Simulation summary

| formula | space group | method | conductivity effective mass of electrons [mₑ] |
|---|---|---|---|
| rhombohedral Ag3As2K3 | R-3m, rhombohedral | a thermal average over PBEsol's bands (fitted to HSE06's) | 0.29 |